At the DFT-r2SCAN level, In$_3$AlP$_3$Sb in R3m (+2.25% shear strain between [0001] and [11-20]) (remark: without LO-TO splitting) shows a maximum zone-center phonon frequency (no LO-TO splitting) of 351 cm⁻¹.